Computed values

When tetragonal Sm2Zr2O5SeS (space group I4mm) is calculated with HSE06 hybrid DFT (remark: 4f levels left out), the calculated band gap E_g is 3.04 eV.